Relaxed structures from a DFT study of Zn on Al's site near the interface of amorphous Al2O3 on amorphous InGaZnO4

They can include metastable forms and reference structures, such as a clean host or a free molecule. Learned potentials proposed many of the starting structures, and made any amorphous part.

A periodic cell (Al51Ga20In20O158Zn21, net moment 1 μB), relaxed in r2SCAN:
270
Lattice="11 0 0 0 11 0 0 0 25.6374" pbc="T T T"
Ga 8.329 3.684 0.322
O 0.254 9.925 0.269
O 5.618 7.04 0.414
O 7.574 9.399 0.36
In 2.552 3.914 0.526
Zn 6.885 0.186 0.662
Zn 3.549 0.512 0.671
Ga 5.659 5.216 1.094
O 8.983 5.283 1.072
In 3.522 7.475 1.066
In 9.435 9.062 1.141
O 5.848 3.197 1.204
In 10.945 6.113 1.154
O 1.319 7.718 1.195
O 3.813 5.348 1.373
O 3.087 2.17 1.648
O 9.076 2.62 1.649
O 3.347 9.797 1.599
Zn 10.977 2.866 1.685
O 0.413 0.952 1.782
Zn 1.478 9.643 1.854
O 0.923 4.45 2.189
O 5.8 0.253 2.322
Ga 5.818 2.064 2.592
O 9.656 7.476 2.574
O 8.843 10.54 2.585
O 6.41 5.563 2.841
Zn 8.462 5.752 2.937
O 4.379 7.686 3.037
Ga 10.415 0.28 3.167
Ga 2.873 1.99 3.446
O 0.436 9.69 3.523
In 4.331 9.868 3.463
Zn 8.867 2.813 3.562
O 1.128 6.689 3.732
O 7.168 2.017 3.851
O 4.622 2.655 3.901
Zn 5.027 4.669 3.986
Ga 1.368 4.845 3.974
Ga 10.789 7.925 3.979
O 2.951 0.33 4.172
O 9.336 4.519 4.253
Zn 2.961 7.089 4.257
In 6.084 7.322 4.316
In 7.468 10.893 4.254
O 1.655 2.973 4.356
O 6.076 9.387 4.468
O 10.11 1.431 4.566
O 3.239 5.154 4.564
Zn 1.66 10.132 5.035
O 7.954 6.894 5.061
O 3.043 8.801 5.116
Ga 5.743 2.385 5.521
O 6.202 4.196 5.528
Zn 0.133 2.879 5.658
O 8.813 10.073 5.657
O 10.703 8.077 5.773
O 0.85 4.852 5.886
O 6.659 0.899 6.032
In 8.295 4.976 5.974
O 5.076 6.785 6.115
In 2.798 4.009 6.366
O 4.147 2.297 6.575
In 9.833 0.496 6.728
Zn 0.325 6.485 6.732
In 8.737 8.211 6.68
O 0.905 10.705 6.735
In 3.934 8.27 6.947
Zn 2.758 0.879 7.076
O 9.727 2.606 7.078
O 1.504 2.49 7.171
O 4.192 10.365 7.335
Zn 5.654 5.359 7.371
O 9.445 6.23 7.394
O 1.815 7.613 7.588
O 7.426 4.419 7.806
O 7.025 8.777 7.814
In 6.408 10.806 7.754
Ga 0.851 9.21 7.851
O 3.99 4.486 8.027
O 8.449 0.392 8.371
In 8.062 2.549 8.537
Ga 4.378 2.688 8.535
O 10.144 8.894 8.473
O 6.045 1.876 8.649
In 0.244 3.052 8.775
Zn 8.534 5.516 9.026
O 3.314 1.144 9.097
O 4.209 8.291 9.073
Ga 3.873 10.184 9.233
O 5.923 6.079 9.269
O 1.951 9.716 9.329
O 10.932 1.068 9.402
Zn 2.246 7.563 9.569
O 9.454 3.832 9.651
In 6.31 8.12 9.663
O 5.663 10.397 9.891
Zn 1.626 0.503 10.025
O 1.672 3.895 10.009
Ga 9.979 7.917 10.061
O 8.31 7.07 10.215
Ga 4.673 5.257 10.315
In 9.363 0.175 10.386
O 4.511 3.387 10.384
O 0.469 6.921 10.373
Zn 6.003 1.357 10.565
O 7.938 1.7 10.656
O 3.178 6.367 10.761
Ga 2.849 2.992 11.19
O 9.742 9.348 11.262
O 2.143 1.37 11.638
In 1.19 5.324 11.595
In 9.159 3.015 11.699
O 3.395 9.338 11.792
O 5.409 5.899 12.003
Zn 7.487 6.337 11.959
Ga 4.212 7.483 11.956
O 5.904 8.44 11.968
O 5.169 1.216 12.266
O 10.98 3.635 12.281
Zn 5.038 10.307 12.298
O 8.113 4.627 12.441
O 10.07 0.992 12.48
O 2.8 4.191 12.563
Ga 0.876 1.23 12.938
Ga 9.797 8.92 13.063
O 8.298 7.762 13.227
Ga 2.288 9.121 13.281
Zn 4.344 4.86 13.411
O 0.541 8.274 13.386
O 3.241 7.355 13.487
O 0.54 5.612 13.613
Ga 5.933 2.015 13.69
O 7.799 2.187 13.744
Ga 6.682 8.444 13.778
O 1.489 10.741 13.856
O 5.871 3.821 14.009
O 6.263 10.203 14.049
Al 0.053 3.985 14.079
Al 7.727 4.077 14.069
O 0.795 2.37 14.339
O 9.502 9.98 14.531
Al 0.636 6.984 14.616
In 9.32 1.099 14.754
O 9.407 3.804 14.844
O 7.443 5.59 15.048
O 3.083 9.239 15.083
O 5.722 7.612 15.22
O 4.112 5.693 15.317
Al 3.623 7.512 15.301
O 5.33 1.455 15.389
O 10.192 7.261 15.574
Al 1.903 10.443 15.607
O 1.958 6.769 15.716
Al 6.196 10.933 15.659
O 3.052 3.378 15.776
Al 5.803 5.707 15.829
O 0.667 4.251 15.977
Al 2.44 5.036 16.039
Al 8.638 6.507 16.03
Al 9.811 9.004 16
Al 1.379 2.5 16.06
O 7.841 0.318 16.208
O 2.222 0.987 16.294
O 8.175 8.269 16.33
Al 4.576 2.76 16.411
O 0.432 9.685 16.368
O 10.498 1.879 16.505
Al 9.778 3.579 16.664
O 5.716 4.117 16.78
O 5.525 9.758 16.776
Al 6.505 8.23 16.927
O 8.049 2.83 17.229
O 8.925 5.167 17.183
O 3.944 7.671 17.257
O 6.642 6.4 17.371
Al 7.261 4.351 17.619
O 2.702 10.166 17.697
Al 7.881 1.168 17.764
O 2.495 5.201 17.811
Al 4.168 9.324 17.808
O 4.256 1.946 17.933
O 1.526 2.598 18.033
Al 2.606 1.047 18.146
Al 0.965 9.597 18.089
Al 2.719 6.868 18.295
O 10.311 3.54 18.479
O 1.366 7.947 18.54
O 6.459 0.561 18.628
Al 10.861 1.808 18.609
O 10.197 9.117 18.608
Al 1.171 4.302 18.665
O 6.746 8.516 18.704
O 0.846 0.24 18.812
O 9.294 0.84 18.763
O 0.142 5.751 18.933
Al 7.215 6.813 19.144
Al 9.466 5.059 19.213
O 7.475 4.748 19.333
O 8.952 6.841 19.312
Al 10.699 7.454 19.283
Al 5.073 1.516 19.483
O 4.549 9.369 19.581
Al 9.461 10.331 19.668
Al 6.365 10.001 19.779
O 3.318 0.859 19.9
O 3.496 6.7 19.879
O 1.939 4.232 20.349
O 0.443 1.97 20.425
O 5.973 6.411 20.359
O 5.924 2.849 20.459
O 7.973 10.18 20.503
Al 0.942 0.254 20.709
Al 4.843 7.794 20.669
Al 6.185 4.651 20.785
O 1.968 9.781 20.805
O 5.58 0.381 20.88
O 9.778 4.72 20.943
O 0.075 7.504 21.017
Al 3.692 10.384 20.961
Al 2.957 5.509 21.052
O 10.401 10.454 21.107
O 6.178 8.803 21.437
Al 1.316 3.007 21.488
O 4.404 4.688 21.744
Al 6.581 1.688 21.802
Al 0.05 5.807 21.819
Al 1.633 8.211 21.764
O 3.572 8.345 21.83
O 1.825 6.315 22.131
Al 7.566 9.634 22.134
O 8.262 2.35 22.22
O 7.22 4.853 22.299
Al 8.902 4.16 22.384
O 1.006 0.524 22.522
O 2.716 2.49 22.519
O 0.439 3.985 22.64
O 3.861 10.938 22.754
Al 10.598 10.277 22.878
O 7.024 0.163 23.003
Al 4.151 3.408 22.967
O 9.031 9.09 22.994
O 5.62 2.431 23.136
O 9.795 5.95 23.103
Al 2.477 0.873 23.313
O 0.742 8.89 23.281
Zn 4.103 7.955 23.59
O 4.989 6.21 23.695
Al 5.361 10.851 23.718
Al 8.653 1.664 23.838
Al 6.679 5.68 23.76
Al 9.285 7.481 23.758
O 9.991 0.528 24.182
O 9.311 3.513 24.191
O 7.581 7.142 24.179
O 5.51 9.192 24.243
Al 0.094 3.917 24.338
O 4.068 3.473 24.731
O 2.743 8.071 24.861
O 2.133 0.544 24.97
Al 5.726 2.635 25.041
Al 1.001 8.416 25.037
O 6.727 4.526 25.113
O 5.188 0.82 25.215
O 7.508 1.914 25.196
O 1.002 5.129 25.215
O 10.243 7.674 25.241
Al 6.582 8.22 25.191
O 0.562 2.57 25.377
Al 0.432 0.743 25.53

A periodic cell (Al51Ga20In20O158Zn21, net moment 1 μB), relaxed in r2SCAN:
270
Lattice="11 0 0 0 11 0 0 0 25.6374" pbc="T T T"
O 7.55 9.341 0.283
O 0.217 9.878 0.283
Ga 8.283 3.657 0.374
O 5.66 7.03 0.52
Zn 6.8 0.103 0.574
Zn 3.541 0.49 0.642
In 2.556 3.861 0.555
Ga 5.667 5.191 1.095
O 8.981 5.246 1.131
In 10.934 6.05 1.117
In 3.658 7.502 1.076
O 1.4 7.659 1.071
In 9.36 9.021 1.139
O 5.824 3.15 1.215
O 3.807 5.349 1.338
O 3.354 9.715 1.549
O 3.058 2.1 1.674
O 9.071 2.577 1.674
Zn 10.968 2.809 1.714
O 0.412 0.882 1.796
Zn 1.489 9.682 1.827
O 0.929 4.403 2.175
O 5.756 0.191 2.283
O 9.729 7.437 2.529
Ga 5.812 1.995 2.579
O 8.848 10.459 2.627
O 6.415 5.513 2.866
Zn 8.472 5.708 2.979
O 4.403 7.677 3.071
Ga 10.414 0.221 3.189
In 4.356 9.842 3.447
Ga 2.879 1.943 3.468
O 0.474 9.641 3.501
Zn 8.849 2.76 3.58
O 1.185 6.678 3.622
O 7.161 1.938 3.842
O 4.631 2.598 3.909
Ga 1.405 4.827 3.941
Zn 5.059 4.61 3.993
Ga 10.831 7.882 3.955
O 2.948 0.265 4.144
O 9.354 4.452 4.285
Zn 2.993 7.055 4.279
In 6.108 7.285 4.319
In 7.492 10.848 4.291
O 1.669 2.951 4.364
O 3.265 5.122 4.544
O 6.093 9.355 4.483
O 10.121 1.389 4.575
O 7.993 6.849 5.03
Zn 1.671 10.079 5.042
O 3.054 8.76 5.137
Ga 5.74 2.335 5.527
O 6.224 4.137 5.542
Zn 0.109 2.895 5.636
O 10.728 8.03 5.74
O 8.854 10.055 5.69
O 0.869 4.864 5.84
O 6.674 0.866 6.049
In 8.306 4.936 5.992
O 5.102 6.759 6.122
In 2.798 3.975 6.339
O 4.136 2.256 6.569
Zn 0.347 6.468 6.746
In 8.765 8.184 6.674
O 0.932 10.686 6.735
In 9.86 0.492 6.766
In 3.966 8.254 6.957
Zn 2.744 0.861 7.091
O 9.712 2.613 7.068
O 1.484 2.49 7.162
O 4.199 10.347 7.348
Zn 5.655 5.341 7.391
O 9.465 6.209 7.395
O 1.827 7.599 7.597
O 7.427 4.429 7.829
O 7.04 8.751 7.808
In 6.419 10.784 7.769
Ga 0.876 9.201 7.866
O 3.982 4.464 7.994
O 8.451 0.39 8.386
In 8.057 2.549 8.541
Ga 4.375 2.683 8.528
O 10.16 8.876 8.452
O 6.043 1.873 8.641
In 0.246 3.055 8.774
Zn 8.551 5.515 9.039
O 3.316 1.139 9.099
O 4.218 8.281 9.085
Ga 3.879 10.174 9.245
O 10.94 1.048 9.347
O 5.916 6.071 9.288
O 1.959 9.711 9.344
Zn 2.257 7.547 9.573
O 9.461 3.827 9.653
In 6.321 8.112 9.665
O 5.677 10.389 9.886
Zn 1.626 0.507 10.024
O 1.669 3.899 10.012
Ga 9.987 7.925 10.055
O 8.317 7.077 10.215
In 9.376 0.202 10.396
O 4.514 3.394 10.376
Ga 4.688 5.26 10.361
O 0.472 6.923 10.371
Zn 6.005 1.354 10.553
O 7.933 1.718 10.655
O 3.183 6.371 10.782
Ga 2.856 3.001 11.187
O 9.749 9.36 11.247
O 2.135 1.385 11.631
In 1.195 5.332 11.599
In 9.144 3.033 11.712
O 3.404 9.362 11.787
O 5.41 5.915 12.033
Zn 7.492 6.374 11.974
Ga 4.215 7.501 11.97
O 5.91 8.453 11.98
O 5.179 1.227 12.255
O 10.96 3.672 12.291
Zn 5.045 10.32 12.313
O 10.081 1.008 12.433
O 8.108 4.659 12.441
O 2.81 4.196 12.561
Ga 0.872 1.253 12.934
Ga 9.805 8.948 13.05
O 8.303 7.799 13.228
Ga 2.291 9.153 13.278
Zn 4.34 4.869 13.44
O 0.546 8.303 13.378
O 3.235 7.39 13.494
O 0.565 5.636 13.619
Ga 5.962 2.023 13.67
O 7.829 2.219 13.725
Ga 6.688 8.477 13.791
O 1.489 10.771 13.855
O 5.877 3.825 14.005
Al 0.037 4.024 14.087
Al 7.718 4.122 14.072
O 6.268 10.236 14.059
O 0.75 2.389 14.339
O 9.509 10.019 14.513
Al 0.646 7.017 14.611
In 9.324 1.129 14.768
O 9.392 3.861 14.859
O 7.431 5.647 15.038
O 3.091 9.281 15.073
O 5.723 7.664 15.231
O 4.118 5.741 15.317
Al 3.626 7.561 15.31
O 5.342 1.488 15.365
O 10.189 7.296 15.55
Al 1.919 10.482 15.608
O 3.057 3.425 15.742
O 1.96 6.815 15.724
Al 6.19 10.964 15.674
Al 5.806 5.791 15.848
Al 1.375 2.543 16.047
O 0.672 4.287 15.975
Al 2.448 5.08 16.036
Al 8.635 6.551 16.026
Al 9.818 9.038 15.975
O 7.842 0.357 16.208
O 2.232 1.038 16.266
O 8.187 8.318 16.338
Al 4.6 2.822 16.358
O 0.431 9.727 16.365
O 10.475 1.912 16.504
Al 9.744 3.607 16.674
O 5.723 4.182 16.761
O 5.52 9.792 16.796
Al 6.522 8.284 16.96
O 8.904 5.214 17.183
O 8.03 2.868 17.254
O 3.944 7.712 17.265
O 6.643 6.467 17.385
Al 7.25 4.405 17.625
O 2.722 10.227 17.677
Al 7.889 1.193 17.775
O 2.496 5.234 17.811
O 4.308 2.006 17.878
Al 4.17 9.355 17.854
O 1.516 2.637 17.996
Al 2.638 1.126 18.108
Al 0.974 9.649 18.079
Al 2.72 6.906 18.295
O 10.299 3.578 18.466
O 6.474 0.558 18.621
Al 10.863 1.837 18.61
Al 1.099 4.352 18.588
O 1.404 8.022 18.558
O 6.753 8.569 18.731
O 10.23 9.146 18.655
O 0.873 0.276 18.814
O 9.304 0.85 18.771
O 0.095 5.833 18.774
Al 9.457 5.142 19.195
Al 7.213 6.868 19.21
O 7.469 4.85 19.321
Al 10.754 7.489 19.312
Al 5.154 1.606 19.43
O 8.965 6.928 19.405
O 4.509 9.404 19.642
Al 9.454 10.349 19.694
O 3.338 1.034 19.844
Al 6.353 10.02 19.813
O 3.446 6.729 19.894
O 1.73 4.268 20.296
O 0.405 1.985 20.406
O 6.131 2.817 20.392
O 5.963 6.474 20.424
O 7.97 10.209 20.55
Al 0.96 0.309 20.707
Al 6.183 4.647 20.759
Al 4.769 7.807 20.797
O 2.112 9.919 20.844
O 5.54 0.435 20.853
O 9.822 4.786 20.897
Al 2.961 5.375 20.907
Al 3.79 10.67 20.913
O 0.386 7.397 21.031
O 10.467 10.403 21.104
O 4.397 4.467 21.342
Al 1.252 3.021 21.504
O 6.102 8.881 21.472
Al 1.701 8.439 21.755
Al 6.575 1.739 21.855
Al 0.144 5.733 21.861
O 3.458 8.069 22.045
Al 7.52 9.657 22.172
O 8.309 2.318 22.271
O 7.275 4.817 22.262
O 1.965 5.829 22.33
Al 8.99 4.142 22.354
O 1.007 0.635 22.515
O 2.681 2.679 22.568
O 0.161 3.81 22.644
O 3.828 0.047 22.719
Al 10.587 10.344 22.883
O 6.909 0.152 23.008
Al 4.194 3.704 23.02
O 9.003 9.078 22.993
O 5.637 2.599 23.136
O 9.836 5.966 23.084
Al 2.486 1.036 23.328
O 0.757 8.975 23.267
Zn 3.4 6.754 23.475
O 4.806 5.49 23.593
Al 6.555 5.54 23.716
Al 9.163 7.433 23.732
Al 5.261 10.716 23.717
Al 8.668 1.713 23.91
O 7.433 7.072 24.074
O 9.987 0.524 24.209
O 9.272 3.503 24.308
O 5.343 9.12 24.317
Al 0.057 3.839 24.379
O 3.971 3.268 24.79
O 2.582 7.827 24.838
O 2.108 0.493 24.948
Al 5.675 2.57 25.027
Al 0.862 8.422 24.987
Al 6.482 8.17 25.14
O 5.151 0.768 25.176
O 7.471 1.861 25.224
O 6.734 4.513 25.173
O 0.99 5.075 25.19
O 10.178 7.646 25.207
O 0.56 2.52 25.419
Al 0.426 0.707 25.539

A periodic cell (Al51Ga20In20O158Zn21, charge +1), relaxed in r2SCAN:
270
Lattice="11 0 0 0 11 0 0 0 25.6374" pbc="T T T"
O 7.529 9.334 0.288
O 0.228 9.884 0.259
Ga 8.287 3.683 0.362
O 5.612 7.024 0.493
Zn 6.84 0.118 0.616
In 2.541 3.865 0.56
Zn 3.526 0.495 0.653
Ga 5.643 5.201 1.096
O 8.974 5.265 1.142
In 3.577 7.484 1.054
In 9.369 9.026 1.097
O 5.815 3.165 1.208
In 10.935 6.08 1.164
O 1.332 7.703 1.165
O 3.788 5.333 1.368
O 3.324 9.749 1.567
O 3.06 2.113 1.688
O 9.078 2.616 1.667
Zn 10.978 2.824 1.706
O 0.405 0.9 1.779
Zn 1.449 9.642 1.85
O 0.918 4.417 2.201
O 5.798 0.21 2.352
O 8.795 10.528 2.517
Ga 5.777 2.037 2.586
O 9.647 7.478 2.557
O 6.379 5.523 2.871
Zn 8.44 5.763 2.981
Ga 10.36 0.242 3.132
O 4.328 7.666 3.056
Ga 2.836 1.962 3.479
O 0.408 9.675 3.52
In 4.281 9.836 3.464
Zn 8.828 2.818 3.562
O 1.074 6.677 3.699
O 7.137 2.023 3.84
O 4.589 2.634 3.913
Zn 4.989 4.639 3.978
Ga 1.351 4.834 3.981
Ga 10.748 7.927 3.981
O 2.917 0.295 4.181
Zn 2.902 7.075 4.244
In 7.372 10.86 4.152
O 9.345 4.498 4.283
In 6.034 7.279 4.312
O 1.636 2.968 4.395
O 10.104 1.429 4.516
O 6.014 9.34 4.489
O 3.214 5.149 4.576
O 7.927 6.852 5.027
O 2.974 8.772 5.123
Zn 1.616 10.123 5.053
Ga 5.7 2.371 5.516
O 8.768 10.033 5.514
O 6.168 4.185 5.558
Zn 0.109 2.932 5.673
O 10.652 8.076 5.78
O 0.845 4.885 5.902
O 6.572 0.845 5.957
In 8.292 4.955 5.99
O 5.053 6.783 6.142
In 2.782 4.019 6.394
In 9.765 0.523 6.515
O 4.122 2.298 6.604
In 8.668 8.21 6.613
O 0.832 10.725 6.731
Zn 0.29 6.503 6.756
In 3.874 8.261 6.944
O 9.695 2.622 7.037
Zn 2.71 0.899 7.11
O 1.476 2.509 7.198
O 4.117 10.361 7.329
Zn 5.645 5.349 7.366
O 9.405 6.264 7.416
O 1.739 7.659 7.614
In 6.332 10.784 7.679
O 7.411 4.42 7.816
O 7.018 8.776 7.8
Ga 0.799 9.268 7.892
O 3.986 4.489 8.048
O 8.413 0.394 8.161
In 8.062 2.53 8.523
O 6.053 1.858 8.645
Ga 4.386 2.682 8.558
O 10.091 9.016 8.585
In 0.22 3.037 8.806
Zn 8.522 5.494 9.049
O 3.305 1.142 9.13
O 4.172 8.293 9.07
Ga 3.847 10.192 9.238
O 5.906 6.089 9.256
O 1.923 9.737 9.357
O 10.928 1.093 9.517
Zn 2.23 7.59 9.578
O 9.412 3.79 9.661
In 6.292 8.129 9.657
O 5.678 10.363 9.813
O 1.665 3.878 10.03
In 9.332 10.929 10.009
Zn 1.62 0.5 10.113
Ga 9.966 7.888 10.103
O 8.295 7.058 10.223
Ga 4.652 5.263 10.302
O 4.519 3.398 10.382
O 0.464 6.906 10.352
Zn 6.084 1.245 10.543
O 8.034 1.502 10.593
O 3.171 6.389 10.764
Ga 2.872 2.984 11.191
O 9.751 9.354 11.273
In 1.197 5.334 11.585
O 2.159 1.387 11.696
In 9.156 2.836 11.738
O 3.392 9.373 11.797
O 5.415 5.907 11.987
Zn 7.51 6.303 11.969
Ga 4.215 7.509 11.953
O 5.899 8.461 11.958
O 5.204 1.218 12.224
O 10.897 3.736 12.27
O 8.116 4.565 12.388
Zn 5.011 10.321 12.382
O 2.845 4.231 12.528
O 10.119 1.072 12.73
Ga 0.935 1.251 13.045
Ga 9.806 8.936 13.071
O 8.306 7.759 13.204
Ga 2.302 9.148 13.305
Zn 4.36 4.904 13.425
O 0.562 8.295 13.377
O 3.267 7.378 13.494
O 0.642 5.629 13.627
Ga 5.946 2.038 13.65
O 7.803 2.21 13.723
Ga 6.703 8.458 13.766
O 1.525 10.756 13.923
O 5.881 3.846 13.98
O 6.264 10.215 14.049
Al 0.062 4.036 14.072
Al 7.747 4.093 14.054
O 0.992 2.543 14.301
O 9.493 9.953 14.548
Al 0.682 7.013 14.617
In 9.312 1.08 14.762
O 9.428 3.854 14.834
O 7.463 5.621 15.023
O 3.142 9.269 15.079
O 5.758 7.651 15.225
O 5.341 1.483 15.344
O 4.148 5.737 15.318
Al 3.67 7.551 15.313
O 10.219 7.263 15.547
O 1.994 6.82 15.735
Al 1.976 10.459 15.67
Al 6.193 10.959 15.659
O 3.091 3.443 15.787
Al 5.839 5.768 15.842
O 0.677 4.301 16.046
Al 8.664 6.524 16.018
Al 9.852 8.997 15.999
Al 1.423 2.557 16.051
Al 2.472 5.087 16.056
O 7.84 0.344 16.201
O 2.268 1.043 16.277
O 10.527 1.905 16.429
Al 4.624 2.81 16.368
O 8.224 8.28 16.365
O 0.463 9.696 16.382
Al 9.805 3.599 16.65
O 5.764 4.157 16.748
O 5.548 9.786 16.795
Al 6.549 8.269 16.953
O 8.076 2.844 17.237
O 8.933 5.193 17.181
O 3.982 7.704 17.27
O 6.663 6.448 17.382
Al 7.29 4.372 17.613
O 2.74 10.209 17.655
Al 7.919 1.177 17.765
O 2.53 5.236 17.829
Al 4.198 9.349 17.849
O 4.341 1.988 17.883
O 1.54 2.623 18.014
Al 2.663 1.121 18.115
Al 0.992 9.631 18.096
Al 2.755 6.906 18.299
O 10.321 3.553 18.466
O 6.508 0.551 18.63
Al 10.898 1.825 18.631
Al 1.123 4.346 18.574
O 1.434 8.01 18.58
O 6.778 8.556 18.73
O 10.25 9.123 18.665
O 0.904 0.26 18.828
O 9.342 0.827 18.75
O 0.113 5.819 18.776
Al 9.479 5.119 19.179
Al 7.235 6.851 19.194
O 7.496 4.822 19.313
Al 10.78 7.472 19.322
Al 5.176 1.588 19.433
O 8.986 6.905 19.416
O 4.535 9.399 19.635
Al 9.479 10.335 19.699
O 3.366 1.018 19.846
Al 6.384 10.011 19.81
O 3.485 6.721 19.895
O 1.749 4.267 20.299
O 0.423 1.972 20.421
O 6.134 2.811 20.401
O 5.994 6.458 20.417
O 7.995 10.209 20.557
Al 0.979 0.292 20.721
Al 6.219 4.637 20.748
Al 4.802 7.8 20.772
O 5.567 0.421 20.858
O 9.84 4.78 20.896
Al 2.977 5.379 20.909
O 2.136 9.908 20.858
Al 3.814 10.655 20.922
O 0.405 7.386 21.038
O 10.489 10.384 21.111
O 4.424 4.468 21.354
Al 1.271 3.019 21.506
O 6.136 8.865 21.457
Al 1.718 8.429 21.775
Al 6.59 1.728 21.863
Al 0.177 5.731 21.873
O 3.496 8.084 22.022
Al 7.537 9.657 22.182
O 8.32 2.321 22.272
O 7.293 4.813 22.258
O 2.002 5.85 22.333
Al 9.005 4.139 22.363
O 1.021 0.622 22.523
O 2.701 2.67 22.564
O 0.193 3.828 22.647
O 3.854 0.051 22.726
Al 10.603 10.323 22.896
O 6.929 0.157 23.017
Al 4.202 3.683 23.016
O 9.017 9.076 23.003
O 5.644 2.586 23.144
O 9.843 5.962 23.073
Al 2.5 1.023 23.326
O 0.773 8.956 23.28
Zn 3.472 6.823 23.479
O 4.82 5.495 23.553
Al 6.587 5.541 23.708
Al 9.183 7.433 23.737
Al 5.281 10.727 23.736
Al 8.675 1.708 23.91
O 7.449 7.068 24.082
O 9.995 0.528 24.204
O 9.28 3.514 24.299
O 5.372 9.106 24.258
Al 0.064 3.859 24.387
O 3.989 3.307 24.792
O 2.62 7.795 24.818
O 2.123 0.515 24.949
Al 5.688 2.571 25.036
Al 0.918 8.386 25.015
Al 6.475 8.163 25.14
O 5.165 0.766 25.209
O 7.483 1.872 25.231
O 6.729 4.52 25.166
O 0.978 5.091 25.219
O 10.192 7.635 25.209
O 0.572 2.532 25.412
Al 0.435 0.709 25.53
